First-principles data

[transition-state theory on optB88-vdW//r²SCAN+rVV10 (no better than guessing on published processes)] clean Mo(110) compared with amorphous Al2O3 with an OH density of 7.2 nm⁻², initial uptake of trimethylgallium after the inhibitor (dimethylamino)trimethylsilane (100 Pa; a layer with a one-molecule gap in each cell wherever it stays), at 10 Pa precursor (remark: r2SCAN+rVV10 missed its lab check on sticking probabilities; first steps on ideal surfaces, not a film's selectivity; one patch of a glass that a learned potential made; the slab has a lower form; this approach missed its lab check on selectivity; uptake on Mo(110) may be too high): orders of magnitude by which uptake on Mo(110) is faster than on Al2O3 at 150 °C = 0.0